Simulation summary

crystal, symmetry, method, result
monoclinic UFeGe, P21/m, r2SCAN, volume per atom 18.0 Å³ per atom
Nb3SiTe6, Pnma, r2SCAN+rVV10, ΔH_f -0.56 eV per atom